First-principles data

Crystal & Space group & System & Theory & Remark & Result \\
\hline
NiCuIn4 & I422, no. 97 & on the lattice of AgCuIn4 & DFT (PBEsol) & doubtful: the k-mesh, or the interpolation on it, may be too coarse & electronic density of states near the Fermi level (within about 0.2 eV) 0.498 states/eV per atom \\
Lu2In3Al3 & Pmm2 & - & DFT (PBE) & doubtful & electronic density of states near the Fermi level (within about 0.2 eV) 0.373 states/eV per atom \\
TiWN2 & P-6m2, no. 187 & - & MS2 & - & electronic density of states near the Fermi level (within about 0.2 eV) 0.175 states/eV per atom; mean Fermi speed 2.601 10⁵ m/s \\
OsCoSb4 & P2/m, no. 10 & - & DFT (r2SCAN) & doubtful & electronic density of states near the Fermi level (within about 0.2 eV) 0.141 states/eV per atom \\
AlB2-type HfB2 & - & - & WC & - & electronic density of states near the Fermi level (within about 0.2 eV) 0.099 states/eV per atom \\
KScPb2O6 & Amm2, no. 38 & at 4 GPa & DFT (r2SCAN) & doubtful & electronic density of states near the Fermi level (within about 0.2 eV) 0.019 states/eV per atom \\
AgNi2Al & F-43m, no. 216 & at 3 GPa & optB88-vdW & - & electronic density of states near the Fermi level (within about 0.2 eV) 0.560 states/eV per atom; mean Fermi speed 5.811 10⁵ m/s \\
BaPbNb2O6 & P4/mmm, no. 123 & - & DFT (r2SCAN) & - & electronic density of states near the Fermi level (within about 0.2 eV) 0.297 states/eV per atom \\
SrCaCo2O5 & Pmmm, no. 47 & -2.4% biaxial strain in the (001) plane & DFT (PBEsol) & - & electronic density of states near the Fermi level (within about 0.2 eV) 0.637 states/eV per atom; spin polarisation near the Fermi level -86.95 %; maximum site-projected spin moment 1.967 μ_B; ΔE vs. the undeformed cell 13.04 meV per atom; avg. in-plane stress (+ = tension) -7.751 GPa \\
SbTaBi2F2 & P-6m2, no. 187 & - & optB88-vdW & - & electronic density of states near the Fermi level (within about 0.2 eV) 0.408 states/eV per atom \\
Ru3Ge & Pm-3m, no. 221 & on the lattice of Fe3Ge & DFT (PBEsol) & - & electronic density of states near the Fermi level (within about 0.2 eV) 1.372 states/eV per atom; mean Fermi speed 3.120 10⁵ m/s \\
IrWO5 & Amm2, no. 38 & +1.6% biaxial strain in the (001) plane & rSCAN & - & electronic density of states near the Fermi level (within about 0.2 eV) 0.263 states/eV per atom; ΔE vs. the undeformed cell 12.14 meV per atom; avg. in-plane stress (+ = tension) 9.218 GPa \\